compound, system, theory, remark, quadrupole coupling C_Q of ⁶⁷Zn [MHz], field-gradient asymmetry η
amorphous InGaZnO4 (cooled at 3 K/ps), "Zn atom (bonded to 4 O; 3.44 Å from the defect) at an O vacancy (charge +2; the missing O was bonded to 1 In, 2 Ga and 1 Zn; nearest metals In at 2.2 Å, Zn at 2.4 Å, Ga at 2.5 Å, Ga at 2.8 Å and In at 3.1 Å)", r²SCAN, "such values missed their lab check; a learned potential made the glass; the sign means little, as η is near 1", 31.5, 0.90